Computed values

Crystal, System, Method, Electron mobility (μ_e) in the PD [cm²/Vs], μ_h (photodiode) [cm²/Vs]
perovskite HfS₃Sr, "wavelength: 355, thickness: 2000, diameter: 80, bias: 5, gap: HSE06, bands: semilocal", AMSET (on r2SCAN's bands), 31.1, 24.6